Simulation summary

compound & space group & case & theory & remark & result \\
\hline
an adlayer of NbCp on Si-terminated NbSi2(10-12) & - & 1.53 nm² cell & optB88-vdW//rev-vdW-DF2 & not checked against measurements; the surface itself rearranges; may be far too high, as forms that rebuild the surface were set aside & average formation energy per adsorbed species at 3.3 per square nanometre, referred to solid niobium and the gases CH4 and H2 3.84 eV; average formation energy per adsorbed species at 3.9 per square nanometre, referred to solid niobium and the gases CH4 and H2 4.08 eV \\
180° domain wall on the (10-10) plane in wurtzite CuI & - & zigzag IDB* & LDA on r2SCAN+rVV10 geometries & not checked against measurements; a lower form on the path isn't counted & domain wall formation energy per unit area 9.9 mJ/m²; barrier to domain-wall propagation by one step, whole wall moving together 178.7 mJ/m² \\
clean W(110) compared with amorphous TiO2 with an OH density of 4.1 nm⁻² & - & initial uptake of tetrakis(dimethylamido)hafnium after the inhibitor butanal (100 Pa; a full layer wherever it stays), precursor pressure at the surface 10 Pa & transition-state theory on optB88-vdW//r2SCAN+rVV10 (no better than guessing on published processes) & r2SCAN+rVV10 missed its lab check on sticking probabilities; first steps on ideal surfaces, not a film's selectivity; one patch of a glass that a learned potential made; this approach missed its lab check on selectivity; uptake on TiO2 is rough; uptake on W(110) may be too high & log10 of the uptake rate ratio of W(110) to TiO2 at 150 °C -16.1; log10 of the uptake rate ratio of W(110) to TiO2 at 250 °C -15.1; log10 of the uptake rate ratio of W(110) to TiO2 at 350 °C -14.3 \\
gas-phase conversion of MoO2Cl2 to MoO2(HCOO)Cl via protonolysis by HCOOH with release of HCl & - & - & transition-state theory with Eckart tunneling on PW6B95-D3(BJ)//ωB97X-D3(BJ) & the same calculation in ωB97M-V missed its lab check on rates & log10 k_HPL at 100 °C (k in cm³/molecule/s) -19.3; log10 k_HPL at 200 °C (k in cm³/molecule/s) -18.3; log10 k_HPL at 300 °C (k in cm³/molecule/s) -17.6; log10 k_HPL at 400 °C (k in cm³/molecule/s) -17.1 \\
Si32P4O74 model of phosphosilicate glass with one phosphorus atom per eight silicon atoms & - & reaction P-O + HCl → P-Cl + H-O of one molecule with one P-O bond, one typical 1.57 Å bond, attacked P coordination: 4 O, leaving O coordination: 1 P + 1 Si, angle at leaving O: 122°, molecule adjacent, before reaction & r2SCAN+rVV10 & the glass is a bond-switching model & net atomic charge on the attacked P (Bader) 3.77 e; q_Bader(leaving O) -1.59 e; net atomic charge of the molecule's Cl from Bader analysis -0.35 e; Bader effective charge of the H atom that undergoes transfer 0.34 e \\
3R-molybdenum(IV) sulfide & No. 160 & Sb replacing S, substitutional site 3a, coordination number 3 with Mo ligands, mean bond length at the site 2.40 Å & HSE06 & - & shortest Sb–Mo bond length, q = -1 2.71 Å; magnitude of the Sb displacement from its lattice site for defect charge -1 0.42 Å \\
Hf(NMe2)4 adsorbed on bare wurtzite ZnO(10-10) & - & coverage 0.54 per nm², intact & RPBE-D3//r2SCAN+rVV10 & not checked against measurements & adsorption energy (negative if bound) -3.72 eV \\
wurtzite Zn0.67Mg0.33O with cerium substituted on 2.08% of cation sites and a compensating cation-vacancy concentration of 2.08% of cation sites & - & zero pressure, one Zn30Mg16CeO48 SQS & r2SCAN+rVV10 & - & mean Born effective charge of zinc at right angles to the c axis 2.01 e; mean c-axis Born effective charge of Zn 2.06 e; mean Born effective charge of magnesium at right angles to the c axis 1.90 e; mean c-axis Born effective charge of Mg 1.98 e; mean Born effective charge of cerium at right angles to the c axis 4.77 e; mean c-axis Born effective charge of Ce 5.28 e \\